{"compound": "Nb2LaCsO7", "space_group": "P4/mmm", "method": "r2SCAN meta-GGA", "shortest Nb–O distance [angstrom]": 1.77, "shortest La–O distance [angstrom]": 2.69, "shortest Cs–O distance [angstrom]": 3.21}
{"compound": "dirhodium trioxide(II)", "system": "at 600 K", "method": "r2SCAN meta-GGA", "third- to second-order force ratio F_3/F_2 in percent at classical thermal displacements": 16, "% of heat-carrying phonon scattering from 4ph processes": 4, "coherences' conductivity κ_C as a percentage of total lattice thermal conductivity": 2}
{"compound": "InSe2", "space_group": "C2/m", "system": "holes", "method": "HSE06+SOC", "Seebeck coefficient at 300 K and a carrier concentration of 1e+18 cm⁻³ [uV/K]": 525, "Seebeck coefficient at 300 K and a carrier concentration of 1e+19 cm⁻³ [uV/K]": 328, "Seebeck coefficient at 300 K and a carrier concentration of 1e+20 cm⁻³ [uV/K]": 145, "Seebeck coefficient at 300 K and a carrier concentration of 1e+21 cm⁻³ [uV/K]": 30}
{"compound": "ScAsS3", "space_group": "Pnma", "system": "n-type conduction", "method": "r²SCAN+SOC", "remark": "The undoped crystal's own electrons and holes change the coefficient by 10 μV/K or more up to 10¹⁸ per cm³ at 900 K, and the second set's often at heavier doping and lower temperature too. Those values hang on the gap, and on giving electrons and holes the same relaxation time. r2SCAN usually makes a gap too narrow. HSE06 gives these bands a gap of 1.58 eV", "Seebeck coefficient at 900 K and a carrier concentration of 1e+18 cm⁻³ [uV/K]": -593, "Seebeck coefficient at 900 K and a carrier concentration of 1e+19 cm⁻³ [uV/K]": -468, "Seebeck coefficient at 900 K and a carrier concentration of 1e+20 cm⁻³ [uV/K]": -269, "Seebeck coefficient at 900 K and a carrier concentration of 1e+21 cm⁻³ [uV/K]": -54}